Calculations on the elementary step Co(CO)₃(NO)* → Co(CO)₂(NO)* + CO* on CoSi(100) (Co/Si termination) precovered with 5.1 CH₃ per nm² (A = 1.17 nm²) with r2SCAN+rVV10//rev-vdW-DF2 (remark: the same calculation in rev-vdW-DF2 missed its lab check on clean surfaces' barriers; the barrier may be too high, as the path starts above the reactants' lowest state; the layer rearranges into a higher form than its reference, and a lower one may exist; any barrier to entering the layer is left out; the slab's lower magnetic state isn't used) yield a transition-state energy referenced to the vapor-phase reactant of -1.41 eV.
Calculations on the gas-phase dissociative ionization e⁻ + MgCl(NEt2) → MgCl + NEt2⁺ (rearranged) + 2 e⁻ with CCSD(T)//ωB97X-D3(BJ) (remark: not checked against measurements) yield a reaction threshold energy from thermochemistry at 0 K of 8.24 eV.
Calculations on the reaction Ga-O + NH3 → Ga-NH2 + H-O of one molecule with one Ga-O bond in InGaZnO₄ in non-crystalline form (at a representative 1.84 Å Ga–O bond, with the attacked Ga coordinated by 4 O, and the leaving O by 2 Ga and 1 Zn at 115° and 122° to that bond) with r2SCAN+rVV10 (remark: this method missed its lab check on reaction energies; a learned potential made the glass; other bonds change too; the search is unsure in glasses with a metal; the attacked bond doesn't fully break; includes a lasting rearrangement of the glass) yield a ΔE_rxn (vs. free molecule + empty glass, negative = favourable) of 1.48 eV.
Calculations on C_{O} in sapphire (aluminum oxide) (spin-polarized, total moment 0 μB at charge state +4 and 1 μB at charge state +3) with DFT (r2SCAN) (remark: it has rearranged away from the named sites; the same atoms are lower as another defect; an unsure charge correction; such values missed their lab check) yield a lattice relaxation energy in charge state +4, starting from the relaxed structure of charge state +3 of 1.49 eV, a SHR in charge state +4, from the geometry of charge state +3 of 23, an effective mode energy in charge state +4, one-dimensional +4/+3 configuration coordinate of 56 meV, a lattice relaxation energy in charge state +3, starting from the relaxed structure of charge state +4 of 1.81 eV, a SHR in charge state +3, from the geometry of charge state +4 of 27 and an effective mode energy in charge state +3, one-dimensional +4/+3 configuration coordinate of 61 meV.
With DFT (r2SCAN), we obtain for a Ga atom (bonded to 5 O; 2.76 Å from the defect) at interstitial H (charge -1; as a hydroxyl; nearest metals Ga at 2.6 Å, Ga at 2.6 Å, Ga at 2.7 Å, Ga at 2.8 Å and Ga at 3.0 Å) in a-InGaO (In:Ga = 1:5) (remark: such values missed their lab check; a learned potential made the glass; metals trap two of the electrons, and in HSE06 such forms are almost never as stable as charge +1; includes a lasting rearrangement of the glass) a quadrupole interaction constant C_Q of the ⁷¹Ga nucleus of -16.2 MHz and an EFG asymmetry parameter η of 0.87.
Calculations on an In atom (bonded to 5 O; to 6 O without the defect; 2.54 Å from the defect) at an O vacancy (charge 0; the missing O was bonded to 4 In; nearest metals In at 2.0 Å, In at 2.2 Å, In at 2.5 Å, In at 2.5 Å and In at 3.4 Å) in am-In₂O₃ with HSE06 on r2SCAN geometries (remark: such values missed their lab check, which had only other elements; a learned potential made the glass; it may ionize in a larger cell) yield a QCC C_Q for In-115 of -323 MHz.
Calculations on the recoil ejection of SiH from the surface of Si(100)-(2×1), with one OH and one H on each dimer, and every OH on the same side of the row (kick along the outward normal to the group SiH as a whole, which has 3 Si-Si bonds to the surface and whose Si lies 2.04 Å below the highest atom, 1.18 nm² cell at 0 K) with DFT (r2SCAN) (remark: Bader's method divides the host's own bonds unreliably) yield an initial Bader charge of the Si recoil atom of 0.57 e and a mean Bader charge on the bonded Si neighbors before the kick of 0.28 e.
Calculations on a Ga atom (bonded to 5 O; 3.82 Å from the defect) at interstitial H (charge -1; as H on metal; nearest metals In at 1.8 Å, Ga at 1.9 Å, Ga at 2.6 Å, In at 2.7 Å and Ga at 3.2 Å) in a-InGaO (In:Ga = 1:2) with HSE06 on r2SCAN geometries (remark: such values missed their lab check; a learned potential made the glass; usually not the lowest form at this charge) yield a quadrupole interaction constant C_Q of the ⁷¹Ga nucleus of 25.3 MHz.
Calculations on the product complex of the gas-phase protolysis Rh(EtCp)(chd) + N2H4 → Rh(NH2NH)(chd) + EtCpH (singlet; EtCpH: 1-ethylcyclopentadiene, chd: 1,3-cyclohexadiene) with r2SCAN-D4//ωB97X-D3(BJ) (remark: not checked against measurements) yield an enthalpy at 298 K with respect to the infinitely separated reactants of 71.5 kJ/mol.
With PBEsol on HSE06 geometries, we obtain for Ti_{Hf}–Nᵢ in monoclinic hafnia (charge 0, spin 1/2, about C1 symmetry, nucleus: O with 1 Ti at 1.94 Å and 2 Hf at 2.05 to 2.11 Å, 2.94 Å from the atom with the most spin) (remark: this charge is never the stable one; the sign means little, as η is near 1) a CQ(¹⁷O) of -1.55 MHz.
Calculations on perovskite-phase CaTiO₃ with Nd occupying 1 of the Ca sites and Al occupying 1 of the Ti sites in 8 formula units (one SQS realization, zero-stress geometry, s.g. P1, a ≤ b ≤ c in pseudocubic notation) with DFT (LDA) (remark: the same calculation in PBEsol on the r2SCAN+rVV10 structure missed its lab check) yield an ε∞,aa of 5.93, a relative permittivity at optical frequencies for E ∥ b of 5.97 and an ε^∞_cc of 5.91.
With hybrid DFT (HSE06), we obtain for an added O atom (bonded to 2 Si at 1.62 Å with an angle of 124°; 1.1 Å into the amorphous SiO2 from the Si/SiO2 interface at the channel's upper face) at interstitial O (charge 0; 1.1 Å into the amorphous SiO2 from the Si/SiO2 interface at the channel's upper face) in a stack of HfO2/SiO2 on Si(001) (remark: one small model of the interface; atoms move off their sites) an IAO partial charge on O in the ground state of -0.92 e.
With harmonic transition-state theory on optB88-vdW//rev-vdW-DF2, we obtain for the reaction NiCp(NO)* + H* → Ni(NO)* + CpH* on Al-terminated NiAl(100) (remark: the same calculation in rev-vdW-DF2 missed its lab check on barriers; only an estimate, as no saddle converged) a log10 of the reverse rate coefficient in s⁻¹ per surface site at 300 °C, for unit coverages of the reacting species of -5.4.
With PBEsol ΔSCF on r2SCAN+rVV10 geometries, we obtain for an F atom (in F5W; bonded to W; accepting an H bond from O; one of 5 alike) of the adsorbed product of the step O-H* + WF6 → O-WF5* + HF on Si₀.₅Ge₀.₅(100) with Si–OH and Ge–H on every dimer, alternating sides along the dimer row (adsorbed at an areal density of 0.82/nm²) (remark: its lab check passed, but had no case like this; one random arrangement of the alloy; the product may have lower forms; less sure, as electrons probably drifted into a level that the hole pulls down) a F 1s binding energy (referenced to the vacuum level of the adsorbate-free surface, calibrated to one measured line) of 689.79 eV.
Calculations on CH4 adsorbed on bare β-Si3N4(10-10) (coverage 0.76 per nm², intact) with r2SCAN+rVV10 yield a substrate deformation energy E_def,sub of 0.04 eV, a deformation energy of the adsorbate of 0.02 eV, an adsorbate-surface interaction energy relative to the deformed fragments of -0.32 eV, a change in nonlocal dispersion energy on adsorption of -0.11 eV, an adsorption ΔZPE of 0.03 eV and a highest normal-mode wavenumber of the adsorbate in the harmonic approximation of 3165 cm-1.
With hybrid DFT (HSE06), we obtain for migration of the Zr_{In}–V_{In} pair in zincblende indium(III) phosphide (path: the lowest for long-range travel, charge -2) (remark: the same calculation in r2SCAN missed its lab check) a lowest principal value of the elastic dipole difference, saddle point minus orientation-averaged ground state (positive = expansive) of -3.9 eV, a middle principal value of the elastic dipole difference between the transition state and the orientational average of the ground state, positive for expansion of 0.4 eV and a max. principal value of the migration dipole tensor, transition state minus orientational average of the ground state (> 0 for expansion) of 4.0 eV.
With LAK with a full core hole on r2SCAN geometries, we obtain for an O atom (neighbours Ga at 1.90 Å (which has 4 O), Ga at 1.92 Å (4 O), In at 2.08 Å (4 O); 2.44 Å from the defect) at an O vacancy (charge 0; the missing O was bonded to 3 Ga; nearest metals Ga at 1.4 Å, Ga at 1.7 Å, Ga at 2.0 Å, Ga at 3.3 Å and Ga at 3.7 Å) in amorphous mixed oxide of indium, gallium and zinc in the atomic proportions 1:4:1 (1 eV smearing, energy calibration from the experimental ZnO peak position) (remark: not checked against measurements; a learned potential made the glass; includes a lasting rearrangement of the glass) a cross section at the 1st of 4 maxima in the O K-edge NEXAFS spectrum of 1.09 Mb, an O K-edge XAS peak cross-section (peak 2 of 4) of 0.86 Mb, a σ_abs at the 3rd of 4 O K-edge peaks of 1.21 Mb and an O K-edge XAS peak cross-section (peak 4 of 4) of 0.38 Mb.
With HSE06 on r2SCAN geometries, we obtain for a hydroxyl's H at interstitial H (charge -1; with two electrons trapped on metals) in amorphous mixed oxide of indium, gallium and zinc in the atomic proportions 10:1:1 (remark: such values missed their lab check, which had only other elements; a learned potential made the glass; most sites may ionize in a larger cell; some sites aren't minima in HSE06; most sites include a lasting rearrangement of the glass; most sites are probably less stable than at charge +1) an unsigned quadrupolar coupling C_Q of the ²H nucleus, average of the 8 sites where its oxygen atom has bonds to 2 In and 1 Zn of 0.249 MHz and a mean abs(C_Q) of ²H over 10 sites where the attached O is coordinated by 3 In of 0.253 MHz.
With HSE06 on r2SCAN geometries, we obtain for an In atom (bonded to 6 O at 2.05 to 2.48 Å) in amorphous mixed oxide of indium, gallium and zinc in the atomic proportions 1:3:2 (defect-free, melt-quenched sample 8) (remark: such values missed their lab check, which had only other elements; a learned potential made the glass) a QCC C_Q for In-115 of 271 MHz.
Calculations on the TS of the protolysis BCl₃(g) + CH₃CH₂OH(g) → BCl₂OCH₂CH₃(g) + HCl(g) (singlet PES) with ωB97X-D3(BJ) yield a length of the forming H–Cl bond of 1.56 Å and a forming-bond H-Cl Mayer BO of 0.52.
With DFT (PBEsol), we obtain for ZrO₂ in the antipolar Pbca structure, dual-substituted on the cation sublattice with 6.25% Mg and 12.5% Nb (fully relaxed Zr₂₆Nb₄Mg₂O₆₄ supercell, one special quasi-random structure) (remark: not checked against measurements) an energy relative to the polar orthorhombic Pca2_1 phase of -5.7 meV per formula unit.
With DFT (r2SCAN), we obtain for Ru_{Rh} in rhodium silicide (RhSi) (Pnma) (remark: not checked against measurements) a solution energy of Ru relative to bulk Ru and bulk Rh of 0.51 eV.
Calculations on Na_{Al} in wurtzite aluminum nitride (spin-polarized, total moment 1 μB at charge state -1 and 0 μB at charge state -2) with DD-r2SCAN (remark: such values missed their lab check) yield an Eem^vert (e⁻ capture, initial q = -1) of 3.39 eV, a vertical optical transition energy for electron ionization at q = -2 of 5.05 eV, a classical (Franck-Condon) emission energy for radiative hole capture at charge -2 of 1.60 eV and a vertical valence-band-to-defect transition energy, initial charge -1 of 3.26 eV.
With r2SCAN+rVV10, we obtain for a shorted MIM capacitor with a wurtzite Al₀.₆₇Sc₀.₃₃N(0001) dielectric and Pt(111) electrodes (8 cation planes thick, ordered alloy with zigzag chains of the rarer cation, fcc Pt strained to fit the film, abrupt single-domain model, with 1 N removed and 1 O added for each outermost cation at its top interface, at the bottom electrode) (remark: this method missed its lab check; a band edge is near the Fermi level in r2SCAN+rVV10, so carriers may spill into the film; includes any change in the interface's bonding) an electron barrier change ΔΦn upon polarization switching (away from the electrode minus toward it) of -0.63 eV and an effective screening length of -0.028 Å.
With DFT (LDA), we obtain for a bilayer of GaSe-type Ga2SeTe (Se-Ga-Ga-Te from the bottom) in AbbA CbbC stacking (anion positions in capital letters, lowest atomic plane first) (remark: not checked against measurements) a valence-band maximum (VBM) vs. vacuum above the slab of -4.983 eV and an E_CBM w.r.t. the vacuum above the top surface of -4.043 eV.
Calculations on CH₃CH(CH₃)OH on the Ir(111) surface at a hexafluoroacetylacetonate precoverage of 1.9 nm⁻² (1.61 nm² cell, hfac: hexafluoroacetylacetonate) with rev-vdW-DF2 (remark: this method missed its lab check on clean surfaces; the clean surface's cell may differ in width) yield a ΔE_ads relative to the clean surface (positive = weaker adsorption) of -0.14 eV.
With r2SCAN+rVV10 + transition-state theory with a kT/h prefactor, we obtain for a Ge dangling bond with two Ge and one Si back-bond near the SiO₂/Si₀.₂₅Ge₀.₇₅(001) interface, the Si₀.₂₅Ge₀.₇₅ relaxed (0.5 Å into the Si0.25Ge0.75 from interface 2, total charge 0, reaction: Ge-H + H2O → Ge-OH + H2) (remark: one path at one site in one model; the products have a lower arrangement; not checked against measurements) a log10 k_−1 (k_−1 in s⁻¹, reverse step, ZPE-corrected) at 125 °C of 1.0 and a log10 k_−1 (k_−1 in s⁻¹, reverse step, ZPE-corrected) at 400 °C of 6.1.
With rev-vdW-DF2, we obtain for S* on Si-terminated ZrSi₂(021) (c < a < b setting, S coverage 1.6 nm⁻², lowest-energy site) a S height above the topmost atoms of the clean surface of 0.88 Å, a shortest S–Si distance of 2.15 Å, a shortest S–Zr distance of 2.64 Å and a S Bader charge of -1.11 e.
With dielectric-dependent r2SCAN hybrid on r2SCAN geometries, we obtain for F_i at the Si-terminated core of the 90° Shockley partial in silicon carbide (SiC) (F-43m) (Burgers vector 1/6⟨112⟩, line along ⟨110⟩, glide plane (111), core structure: glide set, with the double-period reconstruction, one defect per 12.3 Å of line) (remark: the same calculation in r2SCAN missed its lab check in Si) a defect–dislocation interaction energy at defect charge q = +1, with attraction counted as positive of 4.29 eV.
With RPBE + harmonic transition-state theory on rescaled r2SCAN geometries and vibrations, we obtain for Pᵢ diffusion in molybdenum disilicide (MoSi₂) (I4/mmm) (via kick-out of Si by P, along the slowest diffusion direction, in the (001) plane) (remark: not checked against measurements; most of the impurity would be trapped at vacancies, so a measured diffusivity would be lower) a log10 diffusivity (m²/s, T = 100 °C) of -25.3, a log10 diffusivity (m²/s, T = 400 °C) of -17.0, a log10 diffusivity (m²/s, T = 800 °C) of -13.1, a diffusion activation energy Q (from the slope of the Arrhenius plot at 400 °C) of 1.38 eV and a base-10 logarithm of the Arrhenius prefactor for diffusion in m²/s at 400 °C of -6.7.
With rev-vdW-DF2, we obtain for the formation of ScI₂* and I* from ScI₃* on the Al/Sc-terminated Al₃Sc(111) slab with Al preadsorbed at an areal density of 16.4 nm⁻² (A = 1.16 nm²) (remark: this method missed its lab check on clean surfaces' barriers; the surface itself rearranges; the barrier may be too high, as the path starts above the reactants' lowest state; the saddle has no imaginary mode on a rigid slab; the saddle is mainly another motion than the bond's breaking) an activation energy from the adsorbed reactant of 0.81 eV.
Calculations on the etch step Cl2(g) → Cl (on a further Ge) + Cl (on the site's neighbour Ge), with the surface's Ge-Ge and Ge-Ge parted, and Ge-H formed (the first reaction of Cl2 near the Ge-Ge back bond of (*Ge)3GeH) on H-covered Ge(111) with one adatom bound to each topmost Ge (in-plane cell area of 1.25 nm²) with RPBE//r2SCAN+rVV10 (remark: not checked against measurements) yield an adsorption energy of the pre-reaction complex (negative if exothermic) of 0.13 eV and a reaction energy from separated reactants to product of -0.59 eV.